Computed values

tungsten dinitride (WN2) (space group P6422, #181), (10-10) surface | DFT (r2SCAN) (remark: may be polar) | specific surface energy: 1.94 J m⁻²
HfCa16Ge15O48 (space group P-1, #2), (110) surface | DFT (r2SCAN) | specific surface energy: 1.33 J m⁻²
lithium tin sulfide Li2SnS3 (space group C2/c, #15), (101) surface | r²SCAN+rVV10 | specific surface energy: 0.52 J m⁻²
Gd3InO6 (space group R-3), (21-31) surface | DFT (r2SCAN) | specific surface energy: 1.25 J m⁻²
Nb5Mo intermetallic (space group C2/m, #12), (20-1) surface | DFT (r2SCAN) | specific surface energy: 2.54 J m⁻²
ZrMnFe intermetallic (space group Amm2, #38), (013) surface | DFT (r2SCAN) | specific surface energy: 2.21 J m⁻²
terbium cobalt carbide TbCoC2 (space group Amm2, #38), (111) surface, spin-restricted | DFT (r2SCAN) | specific surface energy: 1.66 J m⁻²
praseodymium scandium silicide Pr2ScSi2 (space group P4/mbm, #127), (301) surface | DFT (r2SCAN) | specific surface energy: 1.27 J m⁻²
Ca2RhZn3 (space group R-3m), (10-11) surface | DFT (r2SCAN) | specific surface energy: 0.84 J m⁻²
alpha-ThSi2-type lanthanum disilicide (space group I41/amd, #141), (103) surface | DFT (r2SCAN) | specific surface energy: 0.84 J m⁻²
Sc11Ru4 (space group Fm-3m), (111) surface | DFT (r2SCAN) | specific surface energy: 1.43 J m⁻²
barium magnesium oxide BaMgO2 (space group P3121, #152), (10-10) surface, differently terminated | DFT (r2SCAN) | specific surface energy: 1.12 J m⁻²